DFT results

Calculations on a 2D slab of TaS2 (2L, θ = 180°, S-over-hollow registry) with LDA yield a density of states within about 0.2 eV of the Fermi level of 0.723 states/eV per atom and a binding energy of the two layers of 0.289 J/m².
With LDA, we obtain for a 2D slab of VS2 (bilayer, 180° twist, S on top of S) a density of states within about 0.2 eV of the Fermi level of 0.912 states/eV per atom and a largest spin moment on one atom of 0.003 μB.
Calculations on a 2D slab of FeBr2 (bilayer, parallel stacking, Br over Br) with r2SCAN+rVV10 yield a density of states within about 0.2 eV of the Fermi level of 0.836 states/eV per atom, a spin polarisation near the Fermi level of -100 %, a largest spin moment on one atom of 3.579 μB and a binding energy of the two layers of 0.137 J/m².
With LDA, we obtain for a 2D slab of HfSTe (2L, parallel, top-layer Te over bottom-layer Hf) a density of states within about 0.2 eV of the Fermi level of 0.250 states/eV per atom and a binding energy of the two layers of 0.172 J/m².
With r2SCAN+rVV10, we obtain for a sheet of IrO2 (two layers, turned 180°, O over O) a density of states within about 0.2 eV of the Fermi level of 0.805 states/eV per atom.
Calculations on a 2D slab of TiSe2 (bilayer, 180° twist, Se on top of Se) with SCAN yield a density of states within about 0.2 eV of the Fermi level of 0.224 states/eV per atom.